First-principles data

AlB₂N₃ (Cm, monoclinic), pressure: 3 GPa | rev-vdW-DF2 | longest Al bond length in the first coordination shell 1.953 angstrom | volumetric strain -1.857 %
PtNi₃Ge₄ (Pm, monoclinic), +1.5% biaxial strain parallel to (100) | PBEsol | longest Ni bond length in the first coordination shell 2.910 angstrom | ε⊥ (normal to the (100) plane) -1.483 %
CoPtNi2 (P2/m) | EAM (force field) | K0 201 GPa
GaAl₂N₃ (C222, orthorhombic), pressure: 5 GPa | r2SCAN | direction-averaged hole mass mh (harmonic mean) 0.648 m₀
ordered W₀.₅Mo₀.₅S₁.₅Se₀.₅ (P3m1, trigonal), ε_biax = +1.6% in the (0001) plane, all other strains zero | HSE06@PBE | calculated energy gap 0.67 eV
Hg₃S₂Se (Cm, monoclinic) | Stillinger-Weber (force field) | K0 62 GPa
HfPtS₄ (P2/m, monoclinic) | HSE03 | calculated lowest direct bandgap 1.567 eV
NbMoN₂ (P-3m1, trigonal), -3% uniaxial deformation along [0001] | PBE | lattice parameter a 2.914 angstrom | c lattice constant 5.582 angstrom | D_calc 8.772 g/cm³ | mean nearest-neighbor separation 2.179 angstrom | minimum first-shell distance around Nb 2.199 angstrom | longest Nb bond length in the first coordination shell 2.199 angstrom
BaHfS2 (R3m) | MACE-MPA-0 (machine-learned potential) | C44 9.45 GPa | VRH Poisson's ratio 0.433
Ba₂Mn₂Sb₂O (P6₃/mmc, hexagonal), fixed Ba₂Mn₂Bi₂O cell | PBE | magnetic moment 1.38 μB per atom
K₂Se (P6₃/mmc, hexagonal), pressure: 0.5 GPa | HSE06@PBE | calculated energy gap 2.54 eV
kawazulite (Bi₂SeTe₂) | GFN1-xTB (tight binding) | V/N 28.5 Å3/atom
K₃As (Fm-3m, cubic) | GW (G₀W₀@PBEsol) | calculated energy gap 1.34 eV
PdFe (Pm-3m), on the lattice of CoFe | PBEsol | density of states N(E) averaged over approximately EF ± 0.2 eV 1.375 states/eV per atom | Fermi velocity averaged over the Fermi surface 3.291 10⁵ m/s | spin polarisation near the Fermi level -56.95 % | max. atomic spin moment ms 2.521 Bohr magnetons [experiment: unstrained PdFe (CuAuI type, P4/mmm): ordered moment = 2.85 μB (for Fe)]
Mn₂Al₂PbGe (P4mm, tetragonal) | MACE-MPA-0 (machine-learned potential) | E_f 0.01 eV/atom
Hf₂NbN₃ (I4/mmm, tetragonal) | PBE (remark: doubtful) | density of states N(E) averaged over approximately EF ± 0.2 eV 0.368 states/eV per atom
TiSSe, sheet, on the lattice of ZrSSe | PBE+SOC | ionization potential 5.70 eV
BiAlO₃ (R3m, rhombohedral) | PBE | calculated energy gap 2.50 eV
SiC (P-6m2) | r2SCAN | density of states N(E) averaged over approximately EF ± 0.2 eV 0.270 states/eV per atom | Fermi velocity averaged over the Fermi surface 11.29 10⁵ m/s
ordered Si₀.₅Ge₀.₅ (P3m1, trigonal) | rSCAN | calculated lowest direct bandgap 0.857 eV
FePtNi2 (P2/m), +2.25% biaxial strain in the (010) plane | EAM (force field) | energy relative to the unstrained structure 3.943 meV atom⁻¹ | mean biaxial stress (tension positive) 2.102 GPa
Sn2GeTe3 (P-3m1), +1% biaxial strain in the (11-20) plane | PBEsol (remark: doubtful) | energy relative to the unstrained structure 1.509 meV atom⁻¹
H2S (P42nm) | GW (G₀W₀@PBE) | calculated lowest direct bandgap 6.877 eV
ordered PtGe₀.₂₅Si₀.₇₅ (Pm, monoclinic) | PBEsol (remark: doubtful: it includes the strain energy of another functional's geometry) | E_f -0.66 eV/atom